Compound; Symmetry; System; Method; Remark; Result
Se₄SnTa; P2/m; lattice fixed to that of TaSnS₄; LDA; -; average DOS within approximately ±0.2 eV of the Fermi level 0.363 states/eV per atom
ScGaO3; Cm; -1.6% biaxial strain in the (010) plane; PBE; -; calculated minimum vertical band gap 2.929 eV
AgCs₂F₆Na; Fm3̄m; -; r2SCAN; -; "ρ_calc 4.921 g/cm3; mean nearest-neighbor separation 2.328 angstrom; a-axis length 8.833 angstrom"
manganese monosulfide; P6₃/mmc; P = 2.5 GPa; PBEsol; -; ΔV/V -5.960 %
cubic spinel cadmium indium oxide; -; -; optB88-vdW; -; m_e* 0.16 mₑ
CO₄Sn; P2; -; r2SCAN; -; calculated minimum vertical band gap 2.294 eV
antimony monophosphide; -; nanosheet, biaxially strained in plane by +3%; PBE; -; "E_strained − E_unstrained 12.47 meV/atom; average in-plane stress σ_2D (+ tensile, − compressive) 1.297 N/m"
MgZnO2; R-3m; +1% biaxial strain in the (0001) plane; rigid-ion Morse (force field); -; "E_strained − E_unstrained 2.088 meV/atom; mean in-plane stress σ_∥ (positive = tensile) 3.541 GPa"
Sn2S3Se; Cm; +1.5% biaxial strain in the (100) plane, other dimensions held; PBE+D3(BJ); -; "E_strained − E_unstrained 4.748 meV/atom; mean in-plane stress σ_∥ (positive = tensile) 2.099 GPa"
Ca₂O₆PbTi; Amm2; -; r2SCAN; doubtful; reciprocal of the direction-averaged inverse hole effective mass 0.962 mₑ
BaMnPSb; I4/mmm; -; PBEsol; -; net spin moment 0.00 μ_B/atom
Sn2NF; Pmn21; -; rev-vdW-DF2; -; maximum first-shell bond length around fluorine 2.309 angstrom
SSe₃Zr₂; Cm; ε_biax = +1% in the (100) plane; HSE06@PBE; doubtful: the step to a band edge, which was taken from another method's bands, may not hold here; calculated minimum vertical band gap 1.008 eV
CrMn₃Te₄; C2/m; -; optB88-vdW; doubtful: it includes the strain energy of another functional's geometry; ΔE_f -0.04 eV/atom
C₄NbTa₃; Cmmm; -; MS2; -; average DOS within approximately ±0.2 eV of the Fermi level 0.318 states/eV per atom
InAl2PAs2; Imm2; -; PBEsol; -; ΔE_f -0.37 eV/atom